compound	case	functional	remark	bulk-referenced ionization potential on the side with the higher vacuum level [eV]	IE from the bulk valence band edge (lower-E_vac face) [eV]
free-standing Hf0.5Zr0.5O2 slab (parent phase: tetragonal P42/nmc, orientation: (100), cation layers: 8)	indexed on a 3.6 × 3.6 × 5.2 Å cell, Hf and Zr in alternate planes, 1×2 cell, bare	one-shot HSE06 on r2SCAN+rVV10 orbitals and geometries	this method missed its lab check; it may have no barrier to the lower form; only metastable; the k-mesh can miss a band edge	7.82	7.44